We ran PBEsol ΔSCF on r²SCAN+rVV10 geometries on a surface Ru atom (bonded to O and 9 Ru, and to 2 C and Cr of the adsorbate; 0.9 Å below the adsorbate-free surface's top heavy atom) beside reacted Cr(CO)6 (split into C5CrO5 (on Ru) and CO (on Ru)) on Ru(0001), with a quarter layer of O in hcp hollows (2×2) (coverage 0.99 per nm²) (remark: its lab check passed, but had no case like this; other products may be lower) and found that its Fermi-referenced Ru 3d5/2 XPS binding energy calibrated to a single measured peak is 280.17 eV and its ruthenium 3d5/2 core-electron binding energy shift (ΔCEBE) from the same level in the substrate is 0.18 eV.
When a surface Ru atom (bonded to 6 Al and 4 Ru, and to N of the adsorbate; level with the adsorbate-free surface's top heavy atom; one of 2 alike) beside reacted NF3 (split into N (on Al and Ru) and 3 × F (on Al and Ru)) on bare RuAl(110) (coverage 1.00 per nm²) is calculated with PBEsol ΔSCF on r²SCAN+rVV10 geometries (remark: its lab check passed, but had no case like this; its calibration, in a metal, may not carry over; other products may be lower), the Fermi-referenced Ru 3d5/2 XPS binding energy calibrated to a single measured peak is 279.29 eV.